DFT results

## bare (111)-oriented rhodium surface, surface Rh atom (bonded to 9 Rh, and to In of the adsorbate; 0.1 Å below the adsorbate-free surface's top heavy atom; one of 3 alike) beside intact adsorbed InCl3, coverage = 1.01/nm2
RPBE ΔSCF on r2SCAN+rVV10 geometries results
remark: its lab check passed, but had no case like this; at best metastable, as a reacted form is lower
binding energy of the Rh 3d5/2 photoemission line (zero at the Fermi level, calibrated using one measured line): 306.73 eV
Rh 3d5/2 binding energy shift relative to the substrate peak: -0.49 eV